DFT results

compound & space group & case & theory & remark & result \\
\hline
gaseous trifluoroacetic acid (CF3COOH) & - & C atom (bonded to 3 F and C), isolated molecule & r2SCAN on r2SCAN+rVV10 geometries & - & ground-state Bader charge of C 1.92 e; q_Bader(C) with the core hole (hole charge included) 0.94 e \\
B-Ta2O5 & - & Mg(Ta) defect & DD-RSH-CAM & this charge state isn't settled & nearest-neighbor Mg-O distance (charge state +1) 1.99 Å; off-center distance of the Mg dopant, charge state +1 0.32 Å; nearest-neighbor Mg-O distance (charge state 0) 1.98 Å; off-center distance of the Mg dopant, charge state 0 0.39 Å; nearest-neighbor Mg-O distance (charge state -2) 1.99 Å; off-center distance of the Mg dopant, charge state -2 0.15 Å \\
reaction Ir(hfac)* → Ir* + hfac* on Ir(111) & - & hfac: hexafluoroacetylacetonate & harmonic transition-state theory on optB88-vdW//rev-vdW-DF2 & the same calculation in rev-vdW-DF2 missed its lab check on barriers; the barrier may be too low, as DFT didn't follow the whole path; DFT didn't follow the whole path & lg(k_fwd/s⁻¹) at 200 °C -0.1; lg(k_fwd/s⁻¹) at 300 °C 2.3; lg(k_fwd/s⁻¹) at 400 °C 3.9; log10 of the reverse rate constant in s⁻¹ at 300 °C, per site at unit coverages 7.9 \\
amorphous SiO2 with 4.1 OH per nm² & - & reaction O-H* + O-BCl2* → (O)2BCl* + HCl (later ligand exchange; following O-H* + BCl3 → O-BCl2* + HCl; the grafted B is bonded to one O and one OH of the surface), 1.45 nm² cell & transition-state theory on RPBE//r2SCAN+rVV10 & r2SCAN+rVV10 missed its lab check on barriers; one patch of a glass that a learned potential made & lg(k/s⁻¹) at 100 °C 5.9; lg(k/s⁻¹) at 200 °C 7.4; lg(k/s⁻¹) at 300 °C 8.4; lg(k/s⁻¹) at 400 °C 9.1 \\
amorphous mixed oxide of indium, gallium and zinc in the atomic proportions 1:2:1 & - & O atom (of a hydroxyl; neighbours Zn at 2.03 Å (which has 4 O), Zn at 2.05 Å (4 O), Zn at 2.17 Å (3 O); H at 0.966 Å; 0.97 Å from the defect) at an O vacancy holding two H (charge +2; as one H on metal and a hydroxyl; the missing O was bonded to 1 In, 2 Ga and 1 Zn; nearest metals Zn at 1.8 Å, In at 2.0 Å, Ga at 2.4 Å, Ga at 2.8 Å and Ga at 3.2 Å) & r2SCAN ΔSCF & a learned potential made the glass; includes a lasting rearrangement of the glass; without the cell's charged background, about 0.2 eV higher per unit of positive charge & O 1s XPS binding energy shift vs. the mean over O atoms in the defect-free film 2.08 eV \\
reaction Ru(C6H6)(chd)* → Ru(cyclo[CCHCHCHCHCH])(chd)* + H* on Ru(10-11) & - & chd: 1,3-cyclohexadiene & RPBE//rev-vdW-DF2 & this method puts whole depositions too far uphill & reaction energy for separately adsorbed reactants and products -2.12 eV \\
amorphous SiO2 with one added Rb atom & - & charge state +1, averaged over cells & DFT (r2SCAN) & this method missed its lab check; a learned potential made the glass & ΔE‡ for 10 Å migration from the lowest-energy site 1.06 eV \\
AlN(0001), with NH2 on three in four of the top Al atoms and NH3 on the rest & - & reaction Ru(acac)2(CO)2 → Ru(acac)2(CO)* + CO (Ru(acac)2(CO)2 = bis(acetylacetonato)dicarbonylruthenium), 1.00 nm² cell & r2SCAN+rVV10 & the polar slab has an unscreened field & Ru–N separation at the saddle point for the bond that forms 3.71 Å; d_TS(Ru–C) of the bond cleaved in the reaction 3.04 Å; lower bound on the imaginary frequency of the transition state 63 1/cm \\
a-InGaZnO4 (cooling rate 3 K/ps) & - & Zn atom (bonded to 4 O; 3.79 Å from the defect) at an O vacancy holding one H (charge -1; as H on metal; the missing O was bonded to 1 In and 2 Ga; nearest metals Ga at 1.6 Å, In at 1.6 Å, Ga at 2.2 Å, In at 3.1 Å and Ga at 3.6 Å) & DFT (r2SCAN) & not checked against measurements; a learned potential made the glass; metals trap two of the electrons, and in HSE06 such forms are almost never as stable as charge +1; without the cell's charged background, about 0.2 eV higher per unit of positive charge; with the core hole its sign may differ & initial-state Zn 1s core-level binding energy shift relative to the Zn average in the defect-free film -0.25 eV; initial-state contribution to the Zn 1s binding energy shift, referenced to the same atom with no defect present -0.12 eV \\
AlMe3 adsorbed on GaN(0001), with three F for every four top Ga atoms & - & coverage 0.95 per nm², intact & rev-vdW-DF2//r2SCAN+rVV10 & not checked against measurements; the slab has an unscreened polarization field; at best metastable, as a reacted form is lower in r2SCAN+rVV10; a bond of the surface opens & adsorption energy referenced to half a gas-phase Al2Me6 dimer -2.52 eV \\
polar orthorhombic (Pca21) ZrO2 with B on 12.5% of the cation sites and compensating vacancies on 3.12% of the O sites & - & stress-free, one quasi-random Zr28B4O62 cell & DFT-PBEsol & not checked against measurements; the polar phase is strongly distorted & lattice constant a 5.235 Å; b-axis length 5.113 Å; c-axis lattice constant 5.019 Å \\
beta-Si3N4 & - & Sb(Si) defect, q = +1 & hybrid DFT (HSE06) & its small supercell probably lowers the symmetry & nearest-neighbor Sb–N distance (3 N atoms) 1.92 Å; spring constant along the Sb–N axis for each of the 3 nearest N atoms 22.6 eV/Å²; Sb–N distance (4th nearest N atom) 1.93 Å; Sb–N stretching force constant for the 4th nearest N atom 21.2 eV/Å² \\
gas-phase reaction Ta(NEt)(OtBu)3 → Ta(NEt)(OH)(OtBu)2 + Me2C=CH2 & - & - & ωB97M(2)//PBE0-D3(BJ) & not checked against measurements & enthalpy of reaction at 298 K 82.3 kJ/mol \\
Au2HfAl & Fm-3m & DFT-r2SCAN optimised crystal structure & r2SCAN+SOC + Boltzmann transport with a constant relaxation time & the same calculation in r2SCAN missed its lab check on Hall coefficients for a constant mean free path; the lattice has imaginary phonons at 295 K in one or more functionals & 295 K ordinary Hall coeff. (low field, − for electrons, + for holes) -3.81 ×10⁻¹⁰ m³/C \\
Σ3 (22-1)/(001)[1-10] asymmetric tilt grain boundary in L12 Al3Sc & - & - & DFT (r2SCAN) & - & radius of the largest empty sphere, measured to the nearest atom center 2.38 Å \\
an isolated pair of neutral Mn and Xe atoms & - & lowest electronic state found, positive if the Xe end is positive & scalar-relativistic r2SCAN & - & dipole moment with the atoms 3.5 Å apart 1.21 D; dipole moment with the atoms 3.75 Å apart 0.75 D \\
rutile SnO2 & P42/mnm & Os(Sn) defect, charge +2, atom: O with 1 Os at 1.87 Å and 2 Sn at 2.25 Å, 1.9 Å from the defect & HSE06 ΔSCF on r2SCAN geometries & such values missed their lab check & O 1s core-level shift (CLS) referenced to the ideal bulk crystal 1.38 eV \\
monoclinic ZrO2 & P21/c & Sc(Zr)–H(i), charge 0, C1 symmetry, local vibrational mode: the 3rd highest of 3, a bend or wag of H across its bond to O & DFT (r2SCAN) & may lie within the host's longitudinal optical band & kinetic energy distribution (KED) fraction for the H atom in the defect 0.81; fraction of the mode's kinetic energy on one O atom 0.98 Å from the defect H atom 0.05 \\
gaseous Co(OAc)2⁻ & - & triplet, rearranged, anion of: bis(acetato)cobalt & ωB97X-D3(BJ) & - & E_ZPE 2.758 eV \\
gaseous BCl(OEt) & - & name: chloro(ethoxo)boron & ωB97X-D3(BJ) & - & B partial atomic charge (Hirshfeld) 0.12 e; Cl partial atomic charge (Hirshfeld) -0.09 e; ethoxide ligand charge (Hirshfeld) -0.04 e; Hirshfeld spin density on B 0.73; Hirshfeld spin density on Cl 0.14; Hirshfeld spin population on the ethoxy ligand 0.13 \\
polar o-phase (Pca21) HfO2 (100) film with 6 layers of metal ions and vacuum on both sides & - & unpassivated film, lattice optimized in the film plane, pre-relaxation areas, c is the polar axis & LDA on r2SCAN+rVV10 geometries & not checked against measurements; the film left that phase as it relaxed, and what it became depends on the search & slab energy in excess of the bulk crystal divided by the total area of both surfaces 1.422 J m-2; energy difference E − E_m (m: bulk monoclinic P21/c phase) 422.4 meV per cation; magnitude of the vacuum potential step across the slab 0.00 eV \\
gaseous Ir(Me-amd)(CO)2 & - & name: dicarbonyl(N,N'-dimethylacetamidinato)iridium & ωB97M-V//ωB97X-D3(BJ) & - & E(cation//cation) − E(cation//neutral) -0.25 eV \\
the gas-phase dissociation MeOCH2CH2OMe → CH3OCHCH2OCH3 + H & - & parent molecule: 1,2-dimethoxyethane & CCSD(T)//ωB97X-D3(BJ) & not checked against measurements & energy required to break the bond at T = 0 K 4.02 eV \\
hexagonal CdS & - & Cr(i) defect, at the chemical-potential limit giving the lowest formation energy, Δμ(Cr) = -0.45 eV (elemental reference) & r2SCAN+rVV10 with HSE06 band edges & a lower state may be missing; an unsure finite-size correction; not checked against measurements & formation energy (charge +3, Fermi level at VBM) -1.16 eV \\
polar orthorhombic (Pca21) ZrO2 with Sr on 3.12% of the cation sites and compensating vacancies on 1.56% of the O sites & - & (001) film at -3% biaxial strain, one quasi-random Zr31SrO63 cell, single domain, axis 1 the long one and 3 along the polarization as counted from fluorite & r2SCAN+rVV10 & not checked against measurements; functionals disagree widely & piezoelectric charge constant d33,f of a clamped film, perpendicular to the film plane -1.92 pm/V \\
dissociative electron capture by IrO(OH) in the gas phase giving IrO + OH⁻ & - & - & ωB97M-V//ωB97X-D3(BJ) & not checked against measurements; a ground state's spin is unsure & thermodynamic energy threshold E_thr at 0 K 2.67 eV \\
alpha-Al2O3 & - & N(O) defect, q = -1, w/o free-carrier scattering, directional avg. & r2SCAN + T-matrix and Boltzmann transport & this method missed its lab check on dopants that give free carriers; the defect's scattering is probably a little low & critical defect concentration for a 10% drop in κ_L at 300 K 3.5e+20 per cm³ \\
cleavage of the Si-N bond in Si(OH)3-NHSiH3 (a Si3N4 model cluster) by aqueous F⁻ & - & no further explicit waters, etchant at 1 mol/L, associative path & DLPNO-CCSD(T)/CBS//B3LYP-D4 plus ωB97M-V/SMD solvation & this method missed its lab check; with so few waters the separated reactants lie too high, so the etchant seems too reactive & Gibbs energy change ΔG for forming the prereaction complex from the separated reactants at 25 °C -37.4 kJ/mol; ΔG_TS1 relative to the sum of the isolated reactants (Si–F bond making, T = 25 °C) -16.8 kJ/mol; ΔG of the adduct intermediate with respect to the separate reactants at 25 °C -52.1 kJ/mol; free-energy change from the separated reactants to the second transition state (Si–N bond scission accompanied by hydrogen transfer) at 25 °C 23.9 kJ/mol; free energy of the product complex with respect to the isolated reactants at 25 °C -58.7 kJ/mol \\
gas-phase ion-pair formation e⁻ + WF5(SMe) → WF4(SMe)⁺ + F⁻ + e⁻ & - & - & B2GP-PLYP-D3(BJ)//ωB97X-D3(BJ) & not checked against measurements & thermodynamic energy threshold E_thr at 0 K 9.19 eV \\
AlMe3 adsorbed on Ge(100)-(2×1), with one SH and one H on each dimer, and every SH on the same side of the row & - & coverage 0.78 per nm², reacted: split into AlC2H7S (with SH from the surface, unbound) and CH3 (on Ge), 1 Al-C bond opened & r2SCAN+rVV10 & not checked against measurements; counts from the monomer, though the vapour can be largely dimers; other products may be lower & energy of reactive adsorption from the gas phase, negative for exothermic adsorption -0.97 eV \\
layer of Si adatoms on the (111) surface of Pt & - & simulation cell of 1.29 nm² in the surface plane & rev-vdW-DF2 & the surface itself rearranges & ΔE_f per adsorbate at 11.7 nm^-2 vs. SiH4(g) and H2(g), mean -1.03 eV; ΔE_f per adsorbate at 14.8 nm^-2 vs. SiH4(g) and H2(g), mean -0.86 eV \\
T-phase (P4mm) BaTiO3 (001) layer between two grounded Ag (001) contacts & - & 17 cation planes thick, ending in BaO, fcc Ag strained to fit the film, abrupt single-domain model & PBEsol on r2SCAN+rVV10 geometries & the same calculation in HSE06 missed its lab check; sensitive to the k-mesh & n-type SBH (polarization away from the interface) 1.08 eV; conduction-band offset from the electrode Fermi level (P toward the interface) 0.39 eV; E_F − E_V at the interface that the polarisation points away from 0.72 eV; p-type Schottky barrier with polarisation pointing towards the interface 1.41 eV \\